First-principles data

PW91 predicts that orthorhombic PdNi$_6$In$_5$ (#44) (+2% (001) biaxial strain, out-of-plane dimension fixed) has a mean density of states in a window of roughly ±0.4 eV centred on E$_F$ of 0.632 states/eV per atom.
TPSS gives monoclinic Ta$_2$Nb$_5$C$_7$ (#12) (C2/m-type order, 33% pairs of dissimilar atoms) a mean density of states in a window of roughly ±0.4 eV centred on E$_F$ of 0.343 states/eV per atom.
r2SCAN gives C14 Laves phase TaCo$_2$ a mean density of states in a window of roughly ±0.4 eV centred on E$_F$ of 1.312 states/eV per atom.
WC gives tetragonal TaNb$_4$VN$_6$ (#123) (at 10 GPa) a mean density of states in a window of roughly ±0.4 eV centred on E$_F$ of 0.494 states/eV per atom, an electron spin polarization in an energy window around E$_F$ of 6.80 % and a largest local spin magnetic moment μ$_{spin}$ of 0.889 μ_B.
PBEsol gives WMoAl10 (P312) (at 8 GPa) a mean density of states in a window of roughly ±0.4 eV centred on E$_F$ of 0.179 states/eV per atom.
PBE gives omega-tungsten diboride ((10$\bar{1}$0) plane strained biaxially by -0.8%) a mean density of states in a window of roughly ±0.4 eV centred on E$_F$ of 0.273 states/eV per atom, a strain energy E$_s$ of 2.952 meV/atom and an average in-plane stress (tensile positive) of -6.181 GPa.
r2SCAN gives WMo2VS8 (Imm2) (+2.25% shear strain between [001] and [010]) a mean density of states in a window of roughly ±0.4 eV centred on E$_F$ of 0.216 states/eV per atom.
LDA predicts that cubic AuAg (#227) has a mean density of states in a window of roughly ±0.4 eV centred on E$_F$ of 0.317 states/eV per atom.
PBE predicts that cubic MnCd (#221) has a mean density of states in a window of roughly ±0.4 eV centred on E$_F$ of 0.647 states/eV per atom and a largest local spin magnetic moment μ$_{spin}$ of 3.731 μ_B.
r2SCAN predicts that orthorhombic PtPb$_4$ (#68) (in the PtSn$_4$ lattice) (remark: doubtful) has a mean density of states in a window of roughly ±0.4 eV centred on E$_F$ of 0.357 states/eV per atom.
optB86b-vdW predicts that trigonal Mo$_3$VS$_5$Se$_3$ (#156) has a mean density of states in a window of roughly ±0.4 eV centred on E$_F$ of 0.169 states/eV per atom, an electron spin polarization in an energy window around E$_F$ of -16.33 % and a largest local spin magnetic moment μ$_{spin}$ of 0.680 μ_B.
LDA gives tetragonal Fe$_2$PtMn$_9$ (#123) (+1.5% axial strain in the [100] direction) a mean density of states in a window of roughly ±0.4 eV centred on E$_F$ of 1.411 states/eV per atom, a strain energy E$_s$ of 2.403 meV/atom and a longitudinal stress in uniaxial tension (+) or compression (−) of 4.608 GPa.